Computed values

formula	case	method	remark	quadrupole coupling C_Q of ¹⁷O [MHz]
amorphous InGaZnO$_4$ with a low mass density of 5.53 g cm⁻³	O atom (bonded to 3 Ga; 2.64 Å from the defect) at interstitial H (charge +1; as a hydroxyl; nearest metals Ga at 2.4 Å, In at 2.7 Å, Ga at 2.8 Å, Zn at 2.9 Å and Ga at 2.9 Å)	LAK on r2SCAN geometries	such values missed their lab check; a learned potential made the glass	4.36